Calculated properties

With r2SCAN meta-GGA, we obtain for rhombohedral AuHf₂(PO₄)₃ (R-3c, rhombohedral) a mass density of 5.41 g/cm^3, a formation energy with respect to competing phases of 59 meV per atom and an atomisation energy per atom of 6.03 eV per atom.

With r2SCAN meta-GGA, we obtain for rhombohedral Cs₄Rb₈Cu₁₂V₇SbO₃₂ (R3m, rhombohedral) a mass density of 4.22 g/cm^3, a formation energy with respect to competing phases of 53 meV per atom and an atomisation energy per atom of 4.67 eV per atom.

Calculations on trigonal Pb₂Al₆SnSi₆O₂₄ (P3, trigonal) with r2SCAN meta-GGA yield a mass density of 3.52 g/cm^3, a formation energy with respect to competing phases of 60 meV per atom and an atomisation energy per atom of 6.08 eV per atom.

With r2SCAN meta-GGA, we obtain for Sc2Hf2GaC3 (R-3m) a mass density of 7.78 g/cm^3, a formation energy with respect to competing phases of 31 meV per atom, an atomisation energy per atom of 6.67 eV per atom and a N(EF) of 0.34 per eV per atom.

With r²SCAN+rVV10, we obtain for orthorhombic Ba₂CaPd₃O₆ (Fmmm, orthorhombic) a mass density of 6.53 g/cm^3, a formation energy with respect to competing phases of 3 meV per atom and an atomisation energy per atom of 5.02 eV per atom.

With r²SCAN+D3, we obtain for hexagonal K₃O (P6₃/mcm, hexagonal) a mass density of 1.23 g/cm^3, a formation energy with respect to competing phases of 61 meV per atom and a N(EF) of 0.38 per eV per atom.

Calculations on triclinic Zn₄TiGe₂SiN₈ (P1, triclinic) with r2SCAN meta-GGA yield a mass density of 5.48 g/cm^3, a formation energy with respect to competing phases of 14 meV per atom and an atomisation energy per atom of 4.47 eV per atom.

Calculations on tetragonal Rh₄Pd₂Be₅ (I4/mmm, tetragonal) with r2SCAN meta-GGA yield a mass density of 9.14 g/cm^3, a formation energy with respect to competing phases of 10 meV per atom, an atomisation energy per atom of 5.05 eV per atom and a N(EF) of 0.50 per eV per atom.

With r2SCAN meta-GGA, we obtain for orthorhombic BiTa₂₉N₅₀ (Amm2, orthorhombic) a mass density of 9.91 g/cm^3, a formation energy with respect to competing phases of 52 meV per atom and an atomisation energy per atom of 7.09 eV per atom.

Calculations on rhombohedral Co₅Cu₃Al₇Si (R3m, rhombohedral) with r2SCAN meta-GGA yield a mass density of 6.16 g/cm^3, a formation energy with respect to competing phases of 65 meV per atom, an atomisation energy per atom of 4.44 eV per atom and a N(EF) of 0.39 per eV per atom.

Calculations on cubic Hg₃In₂Te₂O₁₂ (Pn-3, cubic) with r²SCAN+rVV10 yield a mass density of 8.58 g/cm^3, a formation energy with respect to competing phases of 78 meV per atom and an atomisation energy per atom of 3.56 eV per atom.

With r2SCAN meta-GGA, we obtain for triclinic Cu₂ZnSnSeS₃ (P1, triclinic) a mass density of 4.90 g/cm^3, a formation energy with respect to competing phases of 13 meV per atom and an atomisation energy per atom of 3.53 eV per atom.

Calculations on orthorhombic V₂O₅ (vanadium pentoxide) (Pnma, orthorhombic) with r²SCAN+U+rVV10 yield a mass density of 3.55 g/cm^3 and a formation energy with respect to competing phases of 31 meV per atom. Experiment gives V2O5 (orthorhombic, Pmmn) a density of 3.35 g/cm³ (theoretical density).

With r2SCAN meta-GGA, we obtain for rhombohedral Ni₄Al₃Ge (R3, rhombohedral) a mass density of 6.65 g/cm^3, a formation energy with respect to competing phases of 29 meV per atom and a N(EF) of 0.24 per eV per atom.

Calculations on orthorhombic Pb₄MgTi₂WO₁₂ (Pmm2, orthorhombic) with r2SCAN meta-GGA yield a mass density of 8.59 g/cm^3, a formation energy with respect to competing phases of 22 meV per atom and an atomisation energy per atom of 5.52 eV per atom.

With r2SCAN meta-GGA, we obtain for Zn2PN3 (Cmc21) a mass density of 5.40 g/cm^3, a formation energy with respect to competing phases of -202 meV per atom and an atomisation energy per atom of 3.98 eV per atom.